DFT results

Ga₂InPAs₂ [P3m1], [112̄0] axis strained uniaxially by +1%
functional: PET-OMat-S (machine-learned potential)
energy relative to the unstrained cell: 0.600 meV/atom
uniaxial stress, positive in tension: 0.798 GPa

L10 PtZn [P4/mmm], -2.4% biaxial strain in the (001) plane
functional: GGA-PBE
remark: doubtful
energy relative to the unstrained cell: 9.058 meV/atom
mean in-plane stress, positive in tension: -4.856 GPa